Relaxed structures from a DFT study of these cases:
- an O vacancy with added H near the interface of amorphous HfO2 on amorphous SiO2
- an O vacancy near the interface of amorphous HfO2 on amorphous SiO2

They can include metastable forms and reference structures, such as a clean host or a free molecule. Learned potentials proposed many of the starting structures, and made any amorphous part.

A periodic cell (Hf40O149Si35, charge -2), relaxed in r2SCAN:
224
Lattice="11 0 0 0 11 0 0 0 24.3671" pbc="T T T"
O 7.052 3.672 0.104
Si 8.046 2.374 0.231
Hf 8.028 7.415 0.169
Hf 3.311 10.791 0.292
O 1.174 3.337 0.59
O 0.868 8.655 0.599
O 7.085 1.233 0.923
Hf 4.343 7.598 0.966
O 9.359 2.834 1.092
Hf 10.583 4.691 1.194
O 6.257 8.099 1.249
O 8.699 5.786 1.323
Hf 10.817 10.275 1.326
O 1.544 0.3 1.366
O 9.05 8.723 1.478
Hf 7.376 10.161 1.567
O 3.569 9.361 1.843
O 3.969 0.922 1.891
O 9.159 0.227 2.046
Hf 2.252 2.212 2.118
O 4.181 3.364 2.431
O 0.535 6.011 2.35
O 3.333 6.761 2.475
Hf 5.678 1.982 2.656
O 7.424 2.981 2.902
O 5.892 10.881 2.898
Hf 7.77 4.984 3.008
O 0.293 1.818 3.076
O 0.198 9.171 3.06
Hf 9.319 1.99 3.199
O 9.776 4.225 3.226
O 5.836 5.503 3.348
Hf 1.595 7.659 3.311
O 1.817 3.816 3.352
O 7.657 9.346 3.419
Hf 3.711 10.538 3.522
Hf 3.8 5.031 3.602
Hf 9.366 8.364 3.635
O 2.6 1.157 3.975
O 8.197 6.713 4.014
Hf 0.301 5.097 4.396
O 2.773 8.874 4.406
O 8.298 0.709 4.481
O 5.464 1.79 4.605
O 10.901 7.159 4.594
O 2.142 6.104 4.653
Hf 6.709 10.316 4.925
Hf 1.143 2.123 5.066
O 7.444 4.483 5.199
O 4.722 10.319 5.175
O 9.948 2.509 5.267
O 3.886 4.014 5.327
Hf 6.525 6.398 5.373
O 6.168 8.36 5.36
O 4.491 6.426 5.493
O 9.307 9.056 5.547
O 0.268 0.33 5.619
O 1.258 4.005 5.802
O 10.017 5.3 6.046
Hf 4.18 8.473 6.121
Hf 9.228 0.493 6.29
Hf 4.507 2.325 6.29
Hf 8.753 3.748 6.469
O 2.489 1.796 6.623
Hf 2.776 5.306 6.633
Hf 9.892 7.309 6.581
O 7.37 10.777 6.78
O 7.849 6.789 6.864
O 2.955 9.918 6.935
Hf 1.041 10.224 7.061
O 0.647 8.266 7.234
O 4.968 0.74 7.449
O 8.451 1.952 7.401
O 5.934 3.062 7.533
O 3.184 7.144 7.525
O 1.175 5.615 7.884
O 5.05 8.94 7.885
O 10.153 10.523 7.874
O 3.39 3.834 8.001
O 0.117 2.996 8.069
O 5.563 5.907 8.232
O 8.636 4.462 8.337
Hf 6.755 1.18 8.422
O 9.771 6.848 8.547
Hf 1.927 2.367 8.607
O 1.641 0.296 8.671
Hf 3.799 10.592 8.733
Hf 7.715 6.283 8.893
Hf 1.611 7.383 8.968
Hf 10.604 4.673 9.067
Hf 5.178 4.078 9.26
Hf 4.724 7.563 9.316
O 6.844 7.965 9.491
O 3.047 8.845 9.505
O 8.183 0.072 9.588
O 3.602 1.548 9.655
O 5.683 10.876 9.698
Hf 10.134 10.355 9.866
O 6.591 2.676 9.989
O 0.361 8.683 10.021
O 3.203 6.319 10.132
O 6.541 5.184 10.3
O 0.623 6.007 10.274
O 1.351 3.494 10.381
Hf 7.058 9.658 10.535
O 9.769 3.49 10.623
O 8.931 5.843 10.651
O 8.991 8.962 10.828
O 10.898 0.749 10.943
O 4.01 3.832 10.98
Hf 7.898 3.954 11.173
Hf 10.228 7.332 11.177
O 5.168 8.605 11.201
Hf 2.225 5.172 11.491
Hf 4.093 1.805 11.589
Hf 0.082 2.483 11.811
O 3.951 10.81 11.897
O 8.262 2.271 12.33
O 1.042 6.892 12.391
Si 4.403 9.37 12.435
O 7.382 10.588 12.446
O 2.265 1.963 12.457
O 5.751 1.756 12.708
Si 7.236 1.211 12.988
O 0.482 4.226 12.958
Si 7.029 6.341 13.128
O 9.849 7.662 13.134
O 3.151 8.61 13.136
O 5.373 6.435 13.203
O 3.018 5.331 13.297
Si 7.08 9.069 13.465
O 0.14 1.743 13.738
O 5.493 9.446 13.668
Si 1.667 1.276 13.841
Si 0.271 7.236 13.784
O 1.72 10.684 13.799
Si 4.314 5.657 14.146
Si 2.267 9.276 14.315
O 9.282 4.164 14.448
Si 10.902 4.454 14.464
O 7.578 1.057 14.567
O 4.965 4.234 14.629
O 7.386 6.048 14.732
O 0.999 8.373 14.665
O 0.143 6.008 14.809
O 7.891 9.45 14.826
O 2.673 1.776 15.008
Si 8.188 4.845 15.433
O 4.034 6.497 15.539
Si 7.928 10.873 15.595
O 3.139 9.497 15.655
O 0.481 3.732 15.801
O 7.138 3.736 16.011
Si 5.52 3.727 16.057
O 9.368 0.054 16.288
O 4.908 2.261 16.365
Si 3.338 1.897 16.47
O 8.999 5.502 16.652
O 6.835 10.899 16.767
O 0.465 1.401 16.988
Si 0.902 2.967 17.137
Si 4.514 6.263 17.069
O 4.935 4.705 17.221
Si 3.305 9.965 17.17
O 3.147 0.548 17.319
O 2.51 3.037 17.274
O 5.862 7.078 17.436
Si 10.149 0.656 17.543
O 4.778 9.615 17.704
O 3.391 6.732 18.139
Si 6.205 10.234 18.067
Si 9.088 5.691 18.223
O 2.312 9.161 18.161
O 9.277 1.756 18.381
O 0.242 3.466 18.544
O 10.507 6.367 18.562
O 10.525 10.499 18.6
O 7.051 9.005 18.685
Si 6.655 7.444 18.787
O 8.797 4.276 18.936
O 8.03 6.677 18.864
Si 2.751 7.897 19.075
O 6.185 0.343 19.232
Si 9.803 3.062 19.194
O 1.485 7.315 19.834
Si 10.908 7.108 19.933
O 5.893 7.029 20.15
Si 10.056 10.127 20.103
O 10.163 8.525 20.214
O 3.748 8.415 20.26
O 8.56 10.662 20.378
Si 7.149 0.435 20.521
O 7.345 2.01 20.775
O 9.794 2.827 20.808
O 10.537 6.116 21.163
Si 4.756 7.534 21.18
O 0.027 10.877 21.167
Si 8.416 2.801 21.68
O 3.916 6.281 21.765
O 6.379 10.807 21.774
O 7.821 4.262 22.026
O 5.474 8.424 22.337
O 1.013 7.585 22.6
Si 0.465 0.31 22.656
O 0.986 1.862 22.655
O 5.222 4.225 22.689
Si 10.664 6.627 22.699
O 2.6 4.114 22.804
Si 3.89 5.132 22.927
Si 6.146 9.773 22.965
O 1.778 10.289 23.022
O 8.573 2.011 23.094
O 9.404 7.501 23.143
Si 6.715 4.619 23.174
Si 1.942 2.833 23.568
O 6.811 6.155 23.573
Si 1.65 8.667 23.575
O 10.829 5.414 23.747
O 7.48 9.446 23.839
O 10.433 10.929 23.805
O 3.231 8.561 23.871
O 5.165 10.472 24.039
O 3.059 1.848 24.196
O 3.972 5.888 24.343

A periodic cell (Hf40O149Si35, charge -1, net moment 1 μB), relaxed in HSE06:
224
Lattice="11 0 0 0 11 0 0 0 24.3671" pbc="T T T"
O 7.006 3.659 0.039
O 3.895 5.844 0.021
Si 8.016 2.377 0.14
Hf 7.954 7.407 0.15
Hf 3.225 10.752 0.29
O 1.081 3.326 0.599
O 0.79 8.615 0.568
O 7.082 1.219 0.85
Hf 4.289 7.579 0.95
O 9.299 2.844 1.051
Hf 10.505 4.716 1.135
O 8.635 5.783 1.321
O 6.194 8.072 1.259
Hf 10.745 10.216 1.295
O 1.47 0.256 1.401
O 9 8.714 1.466
Hf 7.37 10.163 1.56
O 3.909 0.886 1.899
O 3.513 9.338 1.85
O 9.131 0.232 2.037
Hf 2.177 2.167 2.104
O 0.504 5.979 2.343
O 4.114 3.338 2.378
O 3.308 6.747 2.484
Hf 5.621 1.965 2.628
O 7.365 2.962 2.88
O 5.891 10.888 2.895
Hf 7.715 4.959 3.003
O 0.24 1.833 3.106
O 0.145 9.135 3.051
Hf 9.272 1.999 3.158
O 9.731 4.22 3.207
Hf 1.568 7.65 3.308
O 1.786 3.775 3.389
O 5.781 5.474 3.399
O 7.666 9.34 3.424
Hf 3.743 4.977 3.536
Hf 3.656 10.522 3.523
Hf 9.35 8.312 3.676
O 2.544 1.139 3.987
O 8.167 6.676 4.014
Hf 0.275 5.104 4.368
O 2.717 8.867 4.421
O 8.285 0.711 4.476
O 5.36 1.816 4.577
O 2.155 6.089 4.646
O 10.909 7.143 4.598
Hf 6.696 10.282 4.893
Hf 1.115 2.156 5.058
O 4.711 10.254 5.139
O 7.441 4.464 5.19
O 9.897 2.56 5.313
O 3.835 4.049 5.307
Hf 6.545 6.385 5.401
O 6.191 8.338 5.383
O 0.215 0.365 5.623
O 9.241 8.89 5.619
O 4.556 6.39 5.707
O 1.21 4.03 5.829
O 10.031 5.349 6.063
Hf 4.161 8.442 6.127
Hf 9.208 0.636 6.27
Hf 4.45 2.395 6.276
Hf 8.75 3.856 6.521
Hf 2.74 5.325 6.628
O 2.453 1.826 6.652
Hf 9.818 7.265 6.736
O 7.365 10.809 6.753
O 7.786 6.537 7.032
O 2.877 9.884 6.961
Hf 0.954 10.192 7.031
O 4.856 0.732 7.342
O 0.54 8.252 7.323
O 8.365 2.042 7.389
O 3.105 7.162 7.516
O 5.915 3.038 7.569
O 5.032 8.883 7.85
O 10.045 10.58 7.847
O 3.424 3.848 8
O 1.176 5.64 7.966
Hf 6.64 1.111 8.228
O 0.14 2.949 8.191
O 8.843 4.416 8.469
Hf 1.967 2.365 8.635
O 1.463 0.259 8.669
O 5.607 5.892 8.736
Hf 3.769 10.591 8.699
O 9.69 6.831 8.802
Hf 1.667 7.443 9.018
Hf 10.788 4.664 9.163
Hf 7.723 6.164 9.182
Hf 5.177 4.011 9.369
Hf 4.814 7.676 9.427
O 5.77 10.69 9.442
O 6.929 7.968 9.58
O 3.106 8.906 9.561
O 8.252 0.706 9.744
O 3.504 1.47 9.673
Hf 10.358 10.623 9.814
O 0.477 8.88 10.04
O 6.071 2.236 10.08
O 3.201 6.464 10.187
O 7.05 4.492 10.25
O 1.453 3.692 10.386
O 0.609 6.166 10.384
Hf 8.104 2.743 10.563
Hf 7.142 9.803 10.564
O 9.122 9.308 10.71
O 10.943 1.089 10.919
O 9.865 3.718 10.86
O 4.053 3.917 11.034
Hf 10.326 7.633 11.222
O 5.294 8.656 11.245
O 8.556 6.539 11.298
Hf 4.283 1.881 11.592
Hf 2.344 5.434 11.662
O 4.136 10.897 11.819
Hf 0.341 2.723 11.906
O 7.175 10.794 12.217
O 8.135 2.215 12.407
Si 4.503 9.473 12.417
O 2.426 2.03 12.475
O 1.084 7.023 12.486
Si 7.465 6.589 12.577
O 5.664 1.835 13.023
O 3.178 8.768 13.024
Si 7.114 1.137 13.106
O 0.902 4.396 13.129
O 3.549 5.953 13.16
O 9.975 8.017 13.168
O 5.551 9.448 13.662
O 1.719 10.767 13.745
O 0.32 1.933 13.772
O 7.917 5.556 13.76
Si 1.808 1.354 13.857
Si 0.298 7.4 13.862
Si 6.629 8.299 14.046
Si 2.332 9.383 14.254
Si 4.437 5.996 14.483
O 7.621 0.735 14.585
Si 0.172 4.537 14.603
O 5.684 7.056 14.586
O 9.649 3.962 14.687
O 4.969 4.47 14.674
O 1.129 8.452 14.739
O 0.064 6.135 14.819
O 2.792 1.763 15.057
Si 8.329 4.791 15.118
O 7.656 9.069 15.081
O 3.289 9.609 15.514
Si 8.018 10.574 15.62
O 7.194 3.796 15.727
O 0.888 3.942 15.921
O 3.636 6.34 15.874
Si 5.597 3.777 15.992
O 9.555 10.813 16.12
O 5.025 2.287 16.276
O 8.668 5.848 16.319
Si 3.488 1.843 16.51
O 0.508 1.431 16.825
O 7.213 10.824 16.988
Si 3.484 9.902 17.065
Si 1.06 2.936 17.168
O 3.299 0.473 17.325
O 5.069 4.635 17.279
Si 4.328 6.08 17.317
Si 10.222 0.6 17.368
O 2.656 2.906 17.406
O 4.995 9.598 17.437
O 5.539 7.087 17.658
Si 8.927 5.752 17.909
O 2.545 8.964 17.976
O 9.304 1.706 18.145
Si 6.32 10.143 18.107
O 8.876 4.211 18.342
O 10.278 6.498 18.393
O 0.313 3.365 18.545
O 3.214 6.382 18.453
O 10.601 10.548 18.546
O 7.788 6.411 18.795
O 7.007 8.87 18.83
Si 9.769 3.039 18.945
Si 6.517 7.336 18.903
Si 2.677 7.789 19.079
O 6.076 0.245 19.253
O 1.251 7.518 19.709
Si 10.693 7.193 19.797
Si 9.999 10.194 20.01
O 9.927 8.589 20.109
O 8.535 10.823 20.232
O 5.851 6.947 20.318
O 3.661 8.33 20.265
Si 7.074 0.447 20.496
O 9.573 2.936 20.561
O 7.164 2.027 20.761
O 10.409 6.195 21.051
O 10.956 10.853 21.149
Si 4.655 7.498 21.242
Si 8.291 2.856 21.557
O 3.782 6.279 21.84
O 6.424 10.749 21.773
O 7.691 4.304 21.941
O 5.353 8.431 22.379
Si 0.388 0.288 22.633
O 0.908 1.841 22.647
Si 10.564 6.636 22.611
O 0.923 7.583 22.551
O 5.129 4.219 22.692
O 2.518 4.081 22.834
O 8.562 2.097 22.985
Si 3.797 5.104 22.965
Si 6.066 9.771 22.967
O 1.699 10.268 23.016
Si 6.63 4.621 23.135
O 9.311 7.494 23.107
Si 1.568 8.64 23.543
Si 1.844 2.808 23.579
O 6.727 6.145 23.579
O 10.733 5.419 23.67
O 10.365 10.916 23.793
O 3.141 8.545 23.881
O 7.38 9.432 23.871
O 5.061 10.51 23.983
O 2.936 1.821 24.247

A periodic cell (Hf40O149Si35, charge -2), relaxed in HSE06:
224
Lattice="11 0 0 0 11 0 0 0 24.3671" pbc="T T T"
O 7.051 3.646 0.039
O 3.89 5.838 -0.002
Si 8.08 2.356 0.11
Hf 7.94 7.381 0.12
Hf 3.208 10.707 0.307
O 1.129 3.306 0.607
O 0.756 8.617 0.55
O 7.13 1.175 0.723
O 9.35 2.826 1.019
Hf 4.275 7.55 0.971
Hf 10.532 4.683 1.115
O 8.673 5.764 1.243
O 6.183 7.996 1.25
O 1.43 0.265 1.337
Hf 10.737 10.218 1.311
O 8.993 8.668 1.454
Hf 7.379 10.173 1.555
O 3.86 0.847 1.895
O 3.515 9.322 1.904
O 9.117 0.216 2.09
Hf 2.172 2.104 2.116
O 4.057 3.296 2.33
O 0.485 5.96 2.353
Hf 5.609 1.914 2.494
O 3.291 6.696 2.486
O 5.874 10.885 2.658
O 7.389 2.813 2.802
Hf 7.703 4.839 2.862
O 0.134 9.108 3.031
O 0.246 1.778 3.131
O 9.724 4.18 3.146
Hf 9.281 1.947 3.279
O 5.727 5.337 3.291
O 1.778 3.712 3.434
Hf 1.631 7.688 3.353
O 7.667 9.32 3.443
Hf 3.686 4.912 3.544
Hf 9.311 8.179 3.533
Hf 3.885 10.518 3.578
O 8.067 6.593 3.865
O 2.574 1.056 4.008
O 5.23 1.696 4.426
Hf 0.216 5.097 4.358
O 2.848 8.864 4.448
O 2.101 6.055 4.624
O 10.94 7.181 4.561
O 8.441 0.594 4.672
O 7.457 4.313 4.904
Hf 1.171 2.192 5.039
O 5.126 10.02 5.065
Hf 6.425 6.134 5.242
O 9.916 2.655 5.314
Hf 7.153 9.87 5.297
O 3.877 4.002 5.356
O 4.433 6.403 5.512
O 9.061 8.747 5.538
O 0.287 0.462 5.704
O 6.39 8.046 5.777
O 1.189 4.058 5.855
O 9.904 5.451 5.935
Hf 4.514 2.247 6.195
Hf 4.257 8.421 6.185
Hf 9.343 0.897 6.446
Hf 8.57 4.079 6.546
O 2.543 1.826 6.632
Hf 2.708 5.346 6.618
Hf 10.091 7.381 6.659
O 3.049 9.951 6.906
O 7.266 5.656 7.007
O 7.645 10.811 7.035
Hf 1.162 10.399 7.126
O 0.672 8.457 7.284
O 5.002 0.625 7.358
O 8.263 2.265 7.396
O 5.794 2.964 7.614
O 3.137 7.13 7.57
O 0.946 5.832 7.814
O 5.035 8.875 7.965
O 10.259 10.785 7.951
O 3.305 3.999 8.07
O 0.24 2.838 8.198
O 9.168 7.287 8.332
Hf 6.709 1.105 8.387
O 9.069 4.638 8.485
Hf 2.099 2.385 8.631
O 1.836 0.336 8.748
O 5.398 5.81 8.822
Hf 3.913 10.575 8.792
Hf 7.575 6.145 9.028
Hf 1.54 7.514 9.045
Hf 10.89 4.55 9.176
Hf 5.099 3.902 9.378
Hf 4.638 7.565 9.441
O 2.98 8.922 9.499
O 3.774 1.716 9.594
O 5.941 10.615 9.603
O 8.467 1.023 9.727
O 6.718 7.821 9.711
Hf 10.104 10.662 9.928
O 7.056 4.415 10.023
O 0.284 8.898 10.04
O 6.11 2.201 10.228
O 0.325 6.249 10.245
O 2.966 6.464 10.211
O 1.5 3.667 10.428
Hf 8.091 2.8 10.682
O 8.908 9.267 10.773
O 9.935 3.624 10.867
Hf 6.916 9.464 10.973
O 0.026 0.923 11.059
O 4.044 3.941 11.152
O 8.56 6.416 11.188
Hf 10.181 7.64 11.291
O 4.953 8.53 11.283
O 3.958 10.884 11.532
Hf 4.279 1.904 11.623
Hf 2.353 5.394 11.753
Hf 0.382 2.643 11.904
O 7.304 -0.001 12.164
Si 7.26 6.247 12.339
Si 4.241 9.533 12.344
O 2.409 1.942 12.527
O 1.015 6.954 12.462
O 8.011 2.463 12.576
O 2.952 8.898 13.049
O 5.56 1.766 13.099
O 0.946 4.356 13.125
Si 7.09 1.242 13.151
O 3.53 6.055 13.162
O 9.977 8.038 13.232
O 5.382 9.683 13.496
Si 6.585 8.528 13.743
O 0.301 2.019 13.84
O 8 5.745 13.763
Si 0.29 7.357 13.871
Si 1.769 1.392 13.953
O 1.57 10.816 14.022
Si 4.515 6.157 14.413
O 5.686 7.276 14.385
Si 2.224 9.412 14.387
O 7.592 0.86 14.634
Si 0.177 4.48 14.59
O 5.042 4.629 14.627
O 9.63 3.993 14.681
O 0.104 6.079 14.816
O 1.091 8.386 14.814
O 7.558 9.206 14.916
O 2.808 1.849 15.081
Si 8.358 4.912 15.087
O 3.261 9.577 15.591
Si 7.961 10.626 15.585
O 7.213 3.932 15.72
O 3.745 6.506 15.824
O 0.887 3.903 15.924
Si 5.618 3.896 15.947
O 9.501 10.822 16.12
O 5.059 2.397 16.218
O 8.715 5.933 16.323
Si 3.547 1.919 16.509
O 0.522 1.4 16.833
O 7.133 10.806 16.953
Si 3.488 9.943 17.124
Si 1.076 2.909 17.173
O 5.02 4.694 17.241
O 3.439 0.531 17.303
Si 4.398 6.191 17.267
Si 10.205 0.595 17.354
O 2.669 2.913 17.439
O 5.702 7.072 17.603
O 4.956 9.521 17.558
Si 8.984 5.783 17.899
O 9.294 1.713 18.119
O 2.486 9.116 18.08
Si 6.314 10.122 18.119
O 8.91 4.229 18.286
O 3.292 6.542 18.39
O 10.354 6.498 18.382
O 0.326 3.34 18.545
O 10.583 10.546 18.535
O 7.067 8.882 18.835
Si 9.77 3.046 18.912
O 7.89 6.436 18.857
Si 6.598 7.341 18.902
Si 2.693 7.875 19.102
O 6.087 0.238 19.254
O 1.293 7.5 19.733
Si 10.732 7.186 19.797
Si 10.009 10.19 20.008
O 9.963 8.583 20.104
O 8.546 10.815 20.237
O 5.856 6.956 20.278
O 3.673 8.361 20.31
Si 7.082 0.431 20.5
O 9.566 2.953 20.522
O 7.167 2.011 20.759
O 10.429 6.177 21.035
O 10.961 10.856 21.143
Si 4.674 7.481 21.237
Si 8.299 2.857 21.531
O 3.819 6.236 21.807
O 6.431 10.719 21.765
O 7.678 4.293 21.916
O 5.369 8.395 22.384
O 0.93 7.561 22.545
Si 0.377 0.273 22.643
Si 10.576 6.606 22.601
O 0.901 1.824 22.662
O 5.134 4.172 22.714
O 2.531 4.051 22.821
O 8.619 2.113 22.945
Si 3.806 5.077 22.955
Si 6.055 9.753 22.965
O 1.686 10.244 23.004
Si 6.637 4.591 23.13
O 9.312 7.456 23.085
Si 1.552 8.627 23.541
Si 1.87 2.775 23.582
O 10.767 5.383 23.64
O 6.718 6.119 23.552
O 10.338 10.892 23.787
O 3.121 8.527 23.911
O 7.361 9.408 23.873
O 5.022 10.492 23.942
O 2.965 1.774 24.213

A periodic cell (HHf40O149Si35, charge -1), relaxed in HSE06:
225
Lattice="11 0 0 0 11 0 0 0 24.3671" pbc="T T T"
O 7.059 3.643 0.125
Si 8.066 2.354 0.224
Hf 8.041 7.376 0.174
Hf 3.293 10.756 0.284
O 1.188 3.31 0.575
O 0.859 8.636 0.554
O 7.115 1.2 0.909
Hf 4.347 7.595 0.946
O 9.371 2.81 1.097
Hf 10.597 4.667 1.181
O 8.719 5.745 1.331
O 6.265 8.066 1.255
Hf 10.82 10.225 1.308
O 1.548 0.261 1.376
O 9.062 8.682 1.484
Hf 7.386 10.114 1.561
O 3.966 0.877 1.888
O 3.526 9.316 1.851
O 9.178 0.186 2.052
Hf 2.258 2.179 2.105
O 4.202 3.318 2.393
O 0.53 5.985 2.366
O 3.358 6.722 2.461
Hf 5.692 1.927 2.61
O 7.436 2.927 2.903
O 5.905 10.83 2.88
Hf 7.786 4.926 3.006
O 0.211 9.1 3.046
O 0.306 1.81 3.097
Hf 9.322 1.944 3.192
O 9.79 4.181 3.232
O 1.854 3.813 3.308
Hf 1.63 7.615 3.312
O 5.854 5.457 3.372
O 7.677 9.29 3.414
Hf 3.705 10.5 3.514
Hf 3.797 4.965 3.557
Hf 9.387 8.308 3.635
O 2.604 1.13 3.971
O 8.219 6.657 4.018
Hf 0.309 5.059 4.388
O 2.782 8.832 4.42
O 8.313 0.649 4.482
O 5.461 1.726 4.558
O 2.166 6.065 4.641
O 10.906 7.101 4.629
Hf 6.719 10.259 4.89
Hf 1.139 2.072 5.066
O 7.472 4.428 5.19
O 4.734 10.253 5.151
O 9.931 2.449 5.284
O 3.909 3.987 5.304
Hf 6.539 6.353 5.346
O 6.191 8.312 5.372
O 0.288 0.278 5.647
O 4.518 6.39 5.559
O 9.316 8.982 5.563
O 1.279 3.964 5.766
O 10.027 5.222 6.106
Hf 4.2 8.438 6.131
Hf 4.514 2.273 6.228
Hf 9.252 0.436 6.278
Hf 8.742 3.689 6.485
O 2.51 1.766 6.601
Hf 2.8 5.289 6.6
Hf 9.888 7.247 6.592
O 7.394 10.696 6.757
O 7.83 6.654 6.903
O 2.954 9.852 6.963
Hf 1.048 10.185 7.104
O 0.615 8.23 7.272
O 4.95 0.662 7.393
O 8.45 1.879 7.39
O 5.933 2.988 7.47
O 3.204 7.102 7.556
O 1.188 5.607 7.862
O 5.061 8.885 7.902
O 10.178 10.521 7.918
O 0.166 2.984 8.026
O 3.406 3.837 7.976
Hf 6.738 1.032 8.311
O 5.557 5.84 8.367
O 8.582 4.304 8.456
Hf 1.968 2.358 8.565
O 9.739 6.739 8.565
O 1.699 0.29 8.686
Hf 3.804 10.563 8.747
Hf 7.692 6.198 8.948
Hf 10.645 4.665 9.003
Hf 1.625 7.348 8.98
Hf 5.167 3.978 9.231
Hf 4.711 7.532 9.334
O 3.054 8.812 9.527
O 3.705 1.601 9.57
O 6.826 7.881 9.573
O 8.178 10.995 9.605
O 5.699 10.78 9.654
O 6.58 2.488 9.852
Hf 10.118 10.292 9.909
O 0.319 8.609 10.021
O 3.19 6.318 10.163
O 0.637 5.946 10.264
O 1.48 3.433 10.374
O 6.612 4.976 10.354
O 9.962 3.326 10.499
Hf 7.052 9.61 10.561
Hf 8.025 3.604 10.726
O 8.966 5.68 10.67
O 8.958 8.893 10.88
O 10.893 0.654 11.012
O 4.055 3.817 10.976
Hf 10.201 7.234 11.173
O 5.207 8.627 11.309
Hf 4.07 1.813 11.535
Hf 2.23 5.156 11.495
O 3.807 10.798 11.659
Hf 0.224 2.418 11.788
H 7.426 6.61 12.047
O 8.196 2.246 12.224
O 0.993 6.882 12.369
Si 4.288 9.459 12.385
O 2.285 1.942 12.465
O 7.362 10.574 12.543
O 5.693 1.687 12.671
O 0.53 4.196 12.939
Si 7.195 1.251 12.985
O 9.777 7.553 13.132
O 3.076 8.664 13.107
O 3.059 5.391 13.264
Si 6.894 7.029 13.335
O 5.305 6.692 13.386
O 0.174 1.754 13.745
Si 6.845 9.37 13.693
O 5.274 9.773 13.683
Si 0.231 7.223 13.765
Si 1.704 1.338 13.9
O 1.828 10.762 13.952
Si 4.272 5.757 14.202
Si 2.232 9.276 14.347
O 9.317 4.205 14.406
Si 10.944 4.441 14.447
O 7.518 6.146 14.542
O 7.542 1.217 14.567
O 4.997 4.368 14.638
O 0.896 8.438 14.585
O 0.226 5.992 14.789
O 2.705 1.974 14.987
O 7.626 9.681 15.062
Si 8.234 4.957 15.342
O 3.885 6.509 15.607
Si 7.879 0.141 15.717
O 3.085 9.353 15.709
O 0.478 3.721 15.804
O 7.155 3.906 15.963
Si 5.542 3.852 16.064
O 9.379 0.223 16.267
O 4.935 2.382 16.353
Si 3.371 2 16.452
O 9.017 5.646 16.56
O 6.893 0.298 16.969
O 0.508 1.433 17.067
Si 4.451 6.328 17.113
Si 3.335 10.005 17.142
O 3.166 0.589 17.172
Si 0.922 3.008 17.166
O 2.529 3.089 17.308
O 4.949 4.792 17.251
O 5.791 7.191 17.379
Si 10.16 0.722 17.577
O 4.853 9.741 17.578
Si 9.076 5.776 18.142
Si 6.219 10.377 18.092
O 3.368 6.795 18.213
O 2.395 9.28 18.232
O 9.302 1.824 18.408
O 0.255 3.546 18.549
O 10.477 6.45 18.54
O 7.109 9.102 18.524
O 10.444 10.514 18.601
Si 6.648 7.564 18.692
O 8.8 4.347 18.828
O 7.978 6.728 18.755
Si 2.736 7.98 19.13
Si 9.805 3.157 19.179
O 6.06 0.29 19.401
O 1.426 7.435 19.826
Si 10.863 7.16 19.928
O 5.909 7.202 20.079
Si 9.99 10.149 20.112
O 10.085 8.55 20.233
O 3.711 8.452 20.341
O 8.495 10.671 20.404
Si 7.103 0.456 20.615
O 7.337 2.034 20.787
O 9.765 2.943 20.791
O 10.531 6.131 21.137
Si 4.783 7.567 21.172
O 10.973 10.897 21.164
Si 8.407 2.842 21.678
O 4.011 6.254 21.722
O 6.39 10.885 21.925
O 7.793 4.284 22.047
O 5.501 8.435 22.345
Si 0.456 0.309 22.643
O 0.998 1.851 22.634
O 1.023 7.549 22.585
O 5.215 4.188 22.734
Si 10.671 6.598 22.685
O 2.615 4.098 22.791
Si 3.9 5.126 22.905
Si 6.16 9.76 23.026
O 1.761 10.273 22.989
O 8.597 2.04 23.08
O 9.409 7.455 23.148
Si 6.7 4.598 23.21
Si 1.646 8.654 23.538
Si 1.956 2.815 23.55
O 6.784 6.128 23.626
O 10.84 5.384 23.733
O 10.444 10.938 23.812
O 3.224 8.576 23.857
O 7.51 9.405 23.858
O 3.052 1.811 24.19
O 5.192 10.385 24.154
O 3.939 5.912 24.303
